Simulation summary

GaAs, N interstitial, orthorhombic C_2v center, charge q = 0
functional: PBEsol at r2SCAN's lattice
d(N–As) at the defect (64-atom host supercell, 1 k-point): 1.808 Å